Cs<sub>6</sub>OCl<sub>4</sub> in R-3c, No. 167, +2% uniaxial strain along [0001], other dimensions held
functional: LDA
electron effective mass: 0.36 m_e

tin(IV) oxide (SnO<sub>2</sub>) in C2, No. 5, +1% biaxial strain in the (001) plane
functional: PBEsol
electron effective mass: 0.56 m_e
expt.: unstrained SnO2 (P42/mnm): electron mass 0.3 m_e (density-of-states)

InBN<sub>2</sub> in R3m, No. 160
functional: r²SCAN+SOC
electron effective mass: 0.19 m_e

ordered WS<sub>0.5</sub>Se<sub>1.5</sub>, two-dimensional (2D) nanosheet, +1% uniaxial strain in its plane, at right angles to a shortest lattice vector
functional: r2SCAN
electron effective mass: 0.32 m_e

ordered Ca<sub>0.5</sub>Ba<sub>0.5</sub>TiO<sub>3</sub> in P4/mmm, No. 123
functional: PBE
electron effective mass: 0.59 m_e

ordered Ge<sub>0.125</sub>Si<sub>0.875</sub>C in R3m, No. 160
functional: GFN1-xTB (tight binding)
electron effective mass: 0.59 m_e

Bi<sub>2</sub>SbAsSe<sub>3</sub>Te<sub>3</sub>, two-dimensional (2D) nanosheet, +1% biaxial strain in its plane
functional: PBEsol
electron effective mass: 0.09 m_e

ScBN2 in P3m1
functional: PBEsol
remark: doubtful
electron effective mass: 0.92 m_e